When a nearest-neighbor Y(Al)–Oᵢ pair in alpha-aluminum(III) oxide in R3̄c (charge +1, spin 1/2, about C1 symmetry, nucleus: O with 3 Al at 1.82 to 1.95 Å and 1 Y at 2.08 Å, 2.38 Å from the atom with the most spin) is calculated with HSE06, the oxygen-17 hyperfine interaction tensor eigenvalue closest to zero is -1.12 MHz, the ¹⁷O principal hyperfine coupling constant (middle by magnitude) is -1.19 MHz, the largest-magnitude principal value of the ¹⁷O hyperfine tensor is -15.5 MHz and the core-polarization contribution to the ¹⁷O isotropic hyperfine coupling constant is 3.54 MHz. When an In(Zr) center in monoclinic zirconium(IV) oxide (charge +1, spin 1, about C1 symmetry, nucleus: O with 3 Zr at 2.05 to 2.18 Å, 2.7 Å from the atom with the most spin) is calculated with HSE06 (remark: a lower, rearranged state exists), the oxygen-17 hyperfine interaction tensor eigenvalue closest to zero is 0.02 MHz, the ¹⁷O principal hyperfine coupling constant (middle by magnitude) is 0.26 MHz, the largest-magnitude principal value of the ¹⁷O hyperfine tensor is -18.1 MHz and the core-polarization contribution to the ¹⁷O isotropic hyperfine coupling constant is 5.13 MHz.